DFT results

When the band of the bend of OH bonded to Mg and Si (the higher in wavenumber of 2 such; one mode per cell) at the reacting site after the step Mg-O-H* + HfCl4 → Mg-O-HfCl3* + HCl (earlier: MgCp2 binds at O-H and loses Cp as CpH, then H2O replaces the grafted group's Cp with OH, releasing CpH) on α-cristobalite SiO2(101) with 4.9 single silanols per nm² (1.6 nm² cell) is calculated with rev-vdW-DF2 (remark: not checked against measurements; the product may have lower forms), the infrared intensity (per cell, field normal to the surface) is 2.9 km/mol.
When the band of the bend of OH bonded to Ga (one mode per cell) at the reacting site after the step O-Si(SiCl3)Cl2* + H2O → O-Si(SiCl3)Cl(OH)* + HCl (earlier: Si2Cl6 binds at O-H and loses Cl as HCl; SiCl3 = trichlorosilyl) on amorphous InGaZnO4 with 6.9 OH per nm² (1.2 nm² cell) is calculated with GGA-PBEsol (remark: not checked against measurements; one small patch, and a learned potential made the glass; another conformer than in r2SCAN+rVV10; the product may have lower forms; rough, from few k-points), the infrared intensity (per cell, summed over both in-plane directions) is 96 km/mol.
When the band of the umbrella of GeH3 bonded to Si (one mode per cell) at the reacting site after the step Ge2H6(g) → GeH3* + GeH3* (at the two atoms of one dimer (bare Si and bare Sn)) on Si(001)-2×1 with adsorbed H on all spectator sites (A_cell = 2.4 nm²) is calculated with GGA-PBEsol (remark: not checked against measurements; the product may have lower forms; rough, from few k-points), the infrared intensity (per cell, summed over both in-plane directions) is 110 km/mol.
When the band of the rock of CH3 bonded to N (mixed with the antisymmetric N-C stretch of CH3 bonded to N; the 3rd highest in wavenumber of 3 such; 6 modes per cell) at the reacting site after the step Ti(NMe2)4 → Ti(NMe2)3* + NMe2* on clean Ru(0001) surface (A_cell = 1.0 nm²) is calculated with r2SCAN+rVV10 (remark: not checked against measurements; the product may have lower forms), the infrared intensity (per cell, field normal to the surface) is 0.8 km/mol.
When the band of the N-H stretch of weakly hydrogen-bonded NH bonded to two Si (one mode per cell) at the reacting site after the step N-H* + N-HfCl3* → (N)2HfCl2* + HCl (earlier: HfCl4 binds at N-H and loses Cl as HCl) on β-Si3N4(0001) surface terminated with 6.0 NH2 and 6.0 NH per nm² (A_cell = 1.5 nm²) is calculated with GGA-PBEsol (remark: not checked against measurements; another conformer than in r2SCAN+rVV10; the product may have lower forms), the infrared intensity (per cell, field normal to the surface) is 21 km/mol.
We ran GGA-PBEsol on the band of the skeletal bend at C bonded to Ni, O and Rh (mixed with the antisymmetric Ni-C stretch of C bonded to Ni, O and Rh; the lower in wavenumber of 2 such; one mode per cell) at the reacting site after the step Ni(CO)4 → Ni(CO)3* + CO* on bare Rh(111) (1.0 nm² cell) (remark: not checked against measurements; the product may have lower forms) and found that its infrared intensity (per cell, field normal to the surface) is 0.0 km/mol.
When the band of the Hf-O stretch of OH bonded to two Hf (the lower in wavenumber of 2 such; one mode per cell) at the reacting site before the step O-HfCl3* + H2O → O-HfCl2(OH)* + HCl (earlier: HfCl4 binds at O-H and loses Cl as HCl) on hydroxylated monoclinic HfO2(-111) slab carrying 2.3 bridging and 2.3 terminal OH groups per square nanometer (A_cell = 1.3 nm²) is calculated with GGA-PBEsol (remark: not checked against measurements; less sure, as it couples to atoms that were held; rough, from few k-points), the infrared intensity (per cell, summed over both in-plane directions) is 130 km/mol.
When the band of the O-H stretch of hydrogen-bonded OH bonded to two Al (the 2nd highest in wavenumber of 4 such; one mode per cell) at the reacting site after the step O-H* + (O)2HfCl2* → (O)3HfCl* + HCl (earlier: HfCl4 binds at O-H and loses Cl as HCl, then the grafted group loses Cl as HCl to another O-H) on hydroxylated α-Al2O3(0001), with 15.3 bridging OH per nm² (1.4 nm² cell) is calculated with rev-vdW-DF2 (remark: not checked against measurements; the product may have lower forms), the infrared intensity (per cell, field normal to the surface) is 0.5 km/mol.
When the band of the bend of OH bonded to Si (mixed with the symmetric N-C stretch of CH3 bonded to N; the 3rd highest in wavenumber of 4 such; one mode per cell) at the reacting site after the step O-H* + Hf(NMe2)4 → O-Hf(NMe2)3* + HNMe2 on OH-terminated 4H-SiC(0001) (one OH per surface Si atom) (A_cell = 1.0 nm²) is calculated with r2SCAN+rVV10 (remark: not checked against measurements; an idealized termination; the product may have lower forms), the infrared intensity (per cell, field normal to the surface) is 4.6 km/mol.
When the band of the bend of SiH bonded to three Ir (the higher in wavenumber of 2 such; one mode per cell) at the reacting site after the step SiH3* → SiH2* + H* (earlier: SiH4 dissociates at its bond to H) on clean Ir(111) surface (A_cell = 1.0 nm²) is calculated with GGA-PBEsol (remark: not checked against measurements; one H had left the Si atom beforehand, which the equation doesn't show; the product may have lower forms), the infrared intensity (per cell, field normal to the surface) is 2.0 km/mol.
We ran GGA-PBEsol on the band of the N-H stretch of weakly hydrogen-bonded NH bonded to three Ga (one mode per cell) at the reacting site after the step N-H* + SiMe3(NMe2) → N-SiMe3* + HNMe2 on GaN(10-10), with one NH2 on each top Ga and one H on each top N (1.0 nm² cell) (remark: not checked against measurements; another conformer than in r2SCAN+rVV10; the product may have lower forms; rough, from few k-points) and found that its infrared intensity (per cell, summed over both in-plane directions) is 130 km/mol.
When the band of the bend of SH bonded to Ge (3 modes per cell) at the reacting site before the step S-H* + Hf(NMe2)4 → S-Hf(NMe2)3* + HNMe2 on Ge(100)-(2×1), with one SH and one H on each dimer, and every SH on the same side of the row (1.3 nm² cell) is calculated with GGA-PBEsol (remark: not checked against measurements), the infrared intensity (per cell, field normal to the surface) is 3.5 km/mol.